First-principles data

formula, case, functional, remark, mean optical permittivity
Pca2₁ HfO2 with Gd on 6.25% and Nb on 6.25% of the cation sites, "stress-free, one quasi-random Hf28Gd2Nb2O64 cell", HSE06 hybrid DFT, not checked against measurements, 4.49
"ZrO2, tetragonal, S.G. P42/nmc, 6.25% of cation sites occupied by Ti", "clamped to the polar phase's (001) plane at -1% biaxial strain, in its own lowest orientation, one quasi-random Zr30Ti2O64 cell", r2SCAN meta-GGA, not checked against measurements, 5.13
polar orthorhombic (Pca21) HfO2 with Sm on 12.5% of the cation sites and compensating vacancies on 3.12% of the O sites, "stress-free, one quasi-random Hf28Sm4O62 cell", r2SCAN+rVV10, not checked against measurements, 4.63
Pb-doped polar orthorhombic ZrO2 (Pca2₁) with Pb on 9.38% of cation sites and charge-compensating vacancies on 4.69% of O sites, "stress-free, one quasi-random Zr29Pb3O61 cell", HSE06 hybrid DFT, not checked against measurements, 4.78